Computed values

With HSE06 on r2SCAN geometries, we obtain for a Zn atom (bonded to 4 O; 3.28 Å from the defect) at interstitial H (charge -1; as a hydroxyl; nearest metals Zn at 2.7 Å, In at 2.7 Å, Ga at 3.0 Å, Ga at 3.1 Å and In at 3.2 Å) in amorphous InGaZnO4 of low density (5.24 g/cm³) (remark: such values missed their lab check; a learned potential made the glass; metals trap two of the electrons, and in HSE06 such forms are almost never as stable as charge +1; includes a lasting rearrangement of the glass) a ⁶⁷Zn NQCC (C_Q) of 35.3 MHz.